1. alpha-aluminum oxide, substitutional chlorine impurity at the oxygen site neighboring an aluminum-site vacancy (ClO–VAl), most favourable atomic arrangement for each defect charge: DD-r2SCAN (remark: not checked against measurements) transition level above valence band (-1/-2) 3.19 eV, pressure coefficient of the transition level's height above the valence band (-1/-2) 8 meV/GPa, pressure coefficient of the transition level's depth below the conduction band (-1/-2) 42 meV/GPa